RPBE//rev-vdW-DF2 run on the reaction Ru(CH3C(O)CHC(CH2)O)* → Ru* + CH3C(O)CHC(CH2)O* on Ru(0001) finished: forward activation barrier from the adsorbed reactant = 0.55 eV
RPBE//rev-vdW-DF2 run on surface reaction SiCl4_ads → SiCl3_ads + Cl_ads on single-crystal Rh(211) (remark: the saddle is mainly another motion than the bond's breaking; further bonds break past the saddle; the reactant is unbound in this method, so this means little) finished: forward activation barrier from the adsorbed reactant = 0.18 eV
r2SCAN+rVV10//rev-vdW-DF2 run on the reaction SiH2Cl2* → SiHCl2* + H* on Mo(111) (remark: the same calculation in rev-vdW-DF2 missed its lab check; it probably has a faster way to split) finished: forward activation barrier from the adsorbed reactant = 0.07 eV, E_TS − E(gas-phase reactant) = -2.17 eV
RPBE//rev-vdW-DF2 run on the reaction CCN* → CN* + C* on Ir(211) finished: forward activation barrier from the adsorbed reactant = 0.91 eV